First-principles data

compound	method	elastic constant C11 [GPa]	elastic constant C12 [GPa]	elastic constant C44 [GPa]
β-TiPt	PET-OMat-S (machine-learned potential)	158.8	188.4	43.91